Simulation summary

We ran r²SCAN on N on Te's site at the Te core of the 30° Shockley partial in CdTe (space group F-43m) (Burgers vector 1/6⟨112⟩, line along ⟨110⟩, glide plane (111), lowest core structure found, one defect per 18.5 Å of line) and found that its shortest bond length of N at the dislocation core in the +1 charge state is 2.15 Å, its Löwdin Q(N), core site, charge state +1 is -1.54 e, its distance from the dislocation core center to the most stable site, q = +1 is 2.3 Å and its excess Voronoi volume of its most stable site in the clean dislocation core, for charge state +1 is -1.4 %.